## LiSrAuSnP (P4/nmm)
DFT (r2SCAN) results
phonon-limited resistivity at 300 K along the best direction: 15.98 μΩ cm
ratio of the highest to the lowest resistivity by direction: 17.64
phonon-limited resistivity at 77 K by Ziman's formula in r2SCAN: 4.78 μΩ cm
rise of the phonon-limited resistivity with temperature at 300 K in r2SCAN: 0.35 % per K
Drude lifetime of the electrons at 300 K in r2SCAN: 12.1 fs
plasma energy in r2SCAN: 4.17 eV

## Cs2RbBiF6 (P21/c)
DFT (r2SCAN) results
bulk modulus: 30 GPa

## Cs2MnCrBr6 (I4/mmm)
r2SCAN+U+rVV10 results
largest atomic moment: 4.50 μB
magnetisation: 0.34 T
lead of parallel spins over the best other order: 5 meV per magnetic atom

## In2Se3 (C2/m), temperature: 300
Boltzmann equation in r2SCAN results
mean lattice thermal conductivity in r2SCAN at 300 K: 1.02 W/(m K)
experimental value: In2Se3 (α): thermal conductivity = 1.05 W/(m K) (300 K)

## RbNaTiSe3 (C2/c)
hybrid DFT (HSE06) results
computed band gap: 1.75 eV

## Li2BeZnP2 (P4/nmm)
DFT (r2SCAN) results
density: 2.86 g/cm³
energy above competing phases: 71 meV/atom
cohesive energy: 3.12 eV/atom

## K2MgF4 (I4/mmm)
hybrid DFT (HSE06) results
computed least direct gap: 8.99 eV

## VCr2B4P (P-6m2)
a learned potential, on a structure that the potential relaxed and DFT didn't results
volume by a learned potential, on a structure that it relaxed and DFT didn't: 8.76 Å³ per atom
formation energy by a learned potential, on a structure that it relaxed and DFT didn't: -0.513 eV per atom
energy above rivals by a learned potential, on a structure that it relaxed and DFT didn't: 62 meV per atom

## PtSiS (P213), temperature: 300
Boltzmann equation in r2SCAN results
mean lattice thermal conductivity in r2SCAN at 300 K: 42.4 W/(m K)
lattice thermal conductivity in its worst direction at 300 K by the Boltzmann equation in r2SCAN: 42.45 W/(m K)
ratio of the best direction's lattice thermal conductivity to the worst's at 300 K by the Boltzmann equation in r2SCAN: 1.00
mean width of the phonons, as a share of their frequency, at 300 K by the Boltzmann equation in r2SCAN: 0.2 %
share of the lattice thermal conductivity that is tunnelling between modes at 300 K by the Boltzmann equation in r2SCAN: 0.0 %

## SnSiTe5 (I-4)
DFT (r2SCAN) results
volume: 32.2 Å³/atom

## ZnGa2Se4 (P-42c)
hybrid DFT (HSE06) results
computed band gap: 2.30 eV
experimental value: ZnGa2Se4 (phase not stated): band gap = 2.2 eV (298 K, approximate; structure uncertain)

## Pt3Cd (Pm-3m)
DFT (r2SCAN) results
volume: 16.0 Å³/atom

## BiScO4 (Cmmm), temperature: 300
Boltzmann equation in PET-MAD, on a structure that the potential relaxed and DFT didn't results
share of the lattice thermal conductivity that is tunnelling between modes at 300 K by the Boltzmann equation in a learned potential: 1 %
share of the heat-carrying phonons' scattering that is by four-phonon collisions at 300 K by the Boltzmann equation in a learned potential: 5 %
free path beyond which half of the heat is carried at 300 K by the Boltzmann equation in a learned potential: 50.0 nm

## BaNb2O5 (Pmma)
DFT (r2SCAN) results
density: 6.50 g/cm³
cohesive energy: 6.62 eV/atom
states at Fermi level: 0.252 per eV per atom

## La4O5Cl2 (R-3m)
r2SCAN+D4 results
net moment: 0.00 μB/atom

## Na4WO5 (P-1)
DD-r2SCANH with spin-orbit coupling results
computed band gap: 6.59 eV